DFT results

## aluminum nitride (AlN), V(Al)-Zr(Al) pair, charge +1, spin 3/2, about Cs symmetry, nucleus: N with 3 Al at 1.89 to 1.94 Å and 1 Zr at 2.93 Å, 3.55 Å from the atom with the most spin
HSE06 results
remark: the ground state is unsure
smallest-magnitude principal value of the ¹⁴N hyperfine tensor: -2.59 MHz
¹⁴N HFC principal value Aii (second largest in magnitude): -2.64 MHz
principal ¹⁴N hyperfine coupling constant of largest magnitude: 34.0 MHz
part of the ¹⁴N hyperfine constant a_iso due to core-electron spin polarization: -12.2 MHz